Calculated properties

a Ga vacancy near the interface of Al2O3 on GaN(0001), 3.4 Å into the GaN from interface 1, the Ga face, (0001), of GaN against Al2O3 by r2SCAN (remark: one site in one model; the defect moves or rebonds away from this site; includes a wider rearrangement of the stack; the same calculation in HSE06 missed its lab check) => thermodynamic charge transition level ε(+3/+2) referenced to the GaN valence band maximum 0.88 eV, thermodynamic charge transition level ε(+2/-3) referenced to the GaN valence band maximum 1.28 eV
interstitial H in amorphous In-Zn oxide (In:Zn = 5:1), 174-atom sample no. 4, Fermi level at the conduction band minimum, against ½H2 by HSE06 (remark: a learned potential made the glass; the activation energy is too high, to judge by measurements) => formation plus migration energy for long-range diffusion, from the lowest-energy site, charge state +1 -0.32 eV
zircon (ZrSiO4), Rh substituting for Zr by r2SCAN => shortest Rh–O separation, defect charge +2 2.00 Å, Rh displacement from the ideal lattice site, charge state +2 0.31 Å, shortest Rh–O separation, defect charge +1 2.00 Å, Rh displacement from the ideal lattice site, charge state +1 0.34 Å, shortest Rh–O separation, defect charge 0 1.97 Å, Rh displacement from the ideal lattice site, charge state 0 0.47 Å
the aqueous cleavage of the Si-N bond of Si(OH)3-NHSi(NH2)3 (a cluster model of silicon nitride) by water (helped by H3PO4), 3 further explicit waters, etchant at 1 mol/L, associative path by ωB97M-V/SMD//B3LYP-D4 (remark: this method missed its lab check; ωB97M-V's Si-N barriers are far below those from measured etch rates) => gas-phase electronic contribution to the activation free energy at 25 °C 19.3 kJ mol⁻¹, ΔΔG‡_solv (continuum model, 25 °C) 53.5 kJ mol⁻¹, ΔZPVE term in ΔG‡ (25 °C) -10.5 kJ mol⁻¹, thermal enthalpy correction to ΔG‡ (excluding ZPE) at 25 °C -1.7 kJ mol⁻¹, -TΔS term in the Gibbs free energy barrier at 25 °C 5.2 kJ mol⁻¹
dimer-reconstructed Si0.5Ge0.5(100) bearing OH on Si and H on Ge in all dimers, in an alternating left-right pattern along the row, F atom (in F2N; bonded to N; accepting an H bond from O; one of 2 alike) of reacted NF3 (split into F2N (on Ge) and F (on Si)), areal coverage of 0.82 per square nanometer by r2SCAN+rVV10 (remark: one random arrangement of the alloy; other products may be lower) => F–N bond length 1.44 Å, acceptor···H separation in the H bond accepted from O–H 2.09 Å, height above the topmost non-hydrogen atom of the adsorbate-free surface 0.7 Å
4H-SiC, Cl–Ti defect pair (Cl_C–Ti_Si), 4H polytype, charge -1, spin 1, on the quasi-cubic site of C and the quasi-cubic site of Si, about Cs symmetry, nucleus: C with 4 Si at 1.87 to 1.89 Å, 4.04 Å from the atom with the most spin, mean of 2 alike by r2SCAN on HSE06 geometries (remark: in a test radical the isotropic part was over 25% off the all-electron value) => isotropic ¹³C hyperfine coupling constant 9.71 MHz, b(¹³C) (where A∥ = a + 2b) 0.46 MHz
MoCl5 adsorbed on Mo(110) precovered with 5.3 CO per nm², 1.12 nm² cell by rev-vdW-DF2 (remark: an adsorbed state may be short-lived; it may split as it lands) => net charge of the adsorbed species by Bader analysis -1.64 e, adsorbate-induced work function change 0.43 eV, highest adsorbate normal-mode frequency (harmonic approximation) 352 1/cm
clean ZrN(100) surface, ordered monolayer of the carboxylic acid C13H26O2 (R-COOH → RCOO* + ½ H2, R = dodecyl) by r2SCAN+rVV10 on rev-vdW-DF2 geometries (remark: not checked against measurements; a small difference, which magnifies errors) => reaction energy ΔEr per molecule inserted into the monolayer (from 3.18 to 3.82 molecules/nm², negative if downhill) -4.6 eV, reaction energy ΔEr per molecule inserted into the monolayer (from 3.82 to 4.77 molecules/nm², negative if downhill) -4.0 eV